{"formula": "KLaO6Ti2", "sg": "Fm-3m, #225", "xc": "DFT-PBEsol", "E_form [eV per atom]": -3.13}
{"formula": "IrMg2Pt9", "sg": "P4/mmm, #123", "xc": "DFT-HSE06", "remark": "doubtful", "E_form [eV per atom]": -0.44}
{"formula": "InO3Ru", "sg": "Pnma, #62", "xc": "TM", "E_form [eV per atom]": -1.21}
{"formula": "CrSe6W", "sg": "P4/nmm, #129", "xc": "DFT-PBEsol", "E_form [eV per atom]": 0.26}
{"formula": "BeS3TeZn3", "sg": "Imm2, #44", "case": "Cm site ordering, fraction of unlike pairs = 42%", "xc": "DFT-PBEsol", "E_form [eV per atom]": -0.69}
{"formula": "CuF6Zr", "sg": "P-3, #147", "xc": "DFT-PBEsol", "E_form [eV per atom]": -2.78}
{"formula": "AgIn", "sg": "Pm-3m", "xc": "DFT-PBEsol", "E_form [eV per atom]": 0.03}
{"formula": "CuMg2Sr", "sg": "Cmcm, #63", "xc": "DFT-r2SCAN", "E_form [eV per atom]": -0.09}
{"formula": "AlPt6Y2", "sg": "C2/m, #12", "xc": "DFT (LDA)", "remark": "doubtful: it includes the strain energy of another functional's geometry", "E_form [eV per atom]": -1.04}
{"formula": "BCePRu2", "sg": "Cmcm, #63", "xc": "DFT-r2SCAN", "E_form [eV per atom]": -0.75}
{"formula": "CMo2", "sg": "P-31m, #162", "xc": "DFT-PBEsol", "E_form [eV per atom]": -0.19, "measured": "CMo2 (β, hexagonal, P63/mmc): formation enthalpy -46 kJ/mol (298 K)"}
{"formula": "Cu2Lu2PbSe6Sr", "sg": "Amm2, #38", "xc": "r2SCAN+rVV10", "E_form [eV per atom]": -1.46}